Calculated properties

According to r2SCAN+SOC, Zn4Pd2Ba3 in No. 12 has an enthalpy of formation of -0.4 eV per atom.
At the rev-vdW-DF2 level, Mg4Au2In in R-3m (remark: doubtful: it includes the strain energy of another functional's geometry) shows an enthalpy of formation of -0.4 eV per atom.
According to MS-B86bl, the neutral point defect V_Y in YCa2SrSe4 in No. 10 (32-atom cell, from the pure elements) (remark: doubtful: it includes the strain energy of another functional's geometry) has a formation energy of 0.8 eV.
According to MACE-MPA-0 (machine-learned potential), Ga3InTlMg3 in No. 5 has a cell volume per atom of 22 A^3/atom.
At the EV93 level, the ZnSb2(1 0 0) surface in No. 96 (8.9 Å film) shows a valence band maximum below the vacuum level of 4.5 eV.
According to PET-MAD-S 1.6 (machine-learned potential), the neutral point defect V_Ta (next to 4 Mo and 4 W) in Mo3WTa4 in No. 47 (32-atom cell, from the pure elements) has a formation energy of 4.8 eV.
At the optB86b-vdW level, In3Sc2YTe6 in No. 12 (remark: doubtful: it includes the strain energy of another functional's geometry) shows an enthalpy of formation of -0.9 eV per atom.
At the MS1 level, the PdPtMn2(1 1 0) surface in No. 47 (8.9 Å film) (remark: not the ground state) shows a calculated VBM–CBM gap of 0.0 eV.
At the HSE06 hybrid DFT level, the point defect Sb_As in Sr5Si2As in No. 69 (1 in 4) shows a N(E) within ~0.4 eV of EF of 0.251 states/eV per atom.
According to HSE06 hybrid DFT, the Ti3CN2(1 0 0) surface in No. 129 (7.5 Å film) has a calculated VBM–CBM gap of 0.0 eV.
According to HSE06 hybrid DFT, the neutral point defect Al_As (site 5 of 7) in Al2Ga4InAs7 in No. 160 (42-atom cell, from the pure elements) (remark: doubtful: it includes the strain energy of another functional's geometry) has a formation energy of 3.1 eV.
At the r2SCAN meta-GGA level, Nb3Zr2Hf2N7 in No. 12 shows an a-axis lattice constant of 10.06 angstrom, a b-axis length of 4.483 angstrom, a c-axis lattice parameter of 7.153 angstrom, a volumetric mass density of 9.534 g/cc, a mean NN distance of 2.195 angstrom and a β (conventional cell) of 98.24 deg.
At the HSE06 hybrid DFT level, the (100) surface of InGa3Al2P6 in C2 (11.7 Å film) shows a mean NN distance of 2.361 angstrom, a height difference between the highest and lowest nuclei in the film of 10.46 angstrom and a minimum interatomic distance of 2.327 angstrom.
According to r2SCAN+SOC, Sn substituting for Si in LaRhSi in P213 (1 in 8) has a N(E) within ~0.4 eV of EF of 0.423 states/eV per atom.
According to LAK, the SrHF(1 0 1) surface in No. 129 (13.3 Å film) has a calculated VBM–CBM gap of 3.5 eV.
When GaP0.75As0.25 (alloy, F-43m) is measured, the band gap is 2.12 eV (300 K, indirect, single-crystal epitaxial film, optical measurement). At the HSE06 hybrid DFT level, the point defect N_P (site 1 of 3) in Ga4P3As in No. 9 (1 in 12) shows a calculated largest spacing between adjacent energy levels near the Fermi level of 0.826 eV and a calculated ε(lowest unoccupied) − ε(highest occupied) of 0.826 eV.